Simulation summary

HSE06 predicts that As4 Hf2 Ni4 Zr1 (I-42m) has a cell volume per atom of 17 Å³/atom.
PBEsol predicts that substitutional Ta on the Sc site (TaSc) in Al1 Ge1 Sc1 (P4/nmm) (1/8 substitution) has a substitution energy E_sub of 1.2 eV.
r2SCAN gives the (110) surface of TaAu4 (I4/mmm) (4.1 Å film) a work function of 4.9 eV.
MS0 gives Mo4 Ta5 (I4/mmm) an electronic DOS in a window of about ±0.2 eV centered on the Fermi energy of 0.677 states/eV per atom.
HSE06 predicts that the (100) surface of RaMnSbF (P4/nmm) (6.7 Å film) (remark: not the ground state) has a net spin moment of 1.1 μB per atom.
r2SCAN predicts that the Al1 C2 S1 Ti4(11-20) surface (P-6m2) (film 4.7 angstroms in thickness) has a surface energy σ of 2.4 J/m2.
HSE06 gives substitutional Bi on the Ti site (BiTi) in B2 O6 Sn1 Ti1 (R-3) (1/4 substitution) a total spin magnetic moment of the cell of 1 μ_B and a maximum site-projected spin moment of 0.216 μ_B.
PBEsol predicts that Ni3 Pd1 Ti8 (P4/mmm) has an electronic DOS in a window of about ±0.4 eV centered on the Fermi energy of 0.847 states/eV per atom.
r2SCAN gives a (110)-oriented film of Al3 Zn1 (thickness ≈ 8 Å, indexed as {100} in the underlying cubic cell, In substituted for the outermost Al) (remark: doubtful) an electronic DOS in a window of about ±0.2 eV centered on the Fermi energy of 0.446 states/eV per atom.
PET-MAD-S 1.6 (machine-learned potential) predicts that B2 Ba2 Mg1 S6 (C2/m) has a G_VRH of 19.70 GPa, an E_VRH of 51.36 GPa, a polycrystalline Poisson's ratio ν (Hill average) of 0.304, a polycrystalline longitudinal sound velocity of 4.516 km s⁻¹, a polycrystalline transverse sound velocity of 2.398 km s⁻¹ and a θ_D from the mean sound velocity of 282.2 K.
r2SCAN predicts that the neutral S self-interstitial (S_i) in Hf1 S1 Se3 Ta1 (P3m1) (pure-element reservoirs, 24-atom supercell) (remark: doubtful: it includes the strain energy of another functional's geometry) has an E_form of 1.2 eV.
r2SCAN gives the Ag1 Al3 Ga4(010) surface (C2/m) (film 4.3 angstroms in thickness) a surface energy σ of 0.7 J/m2.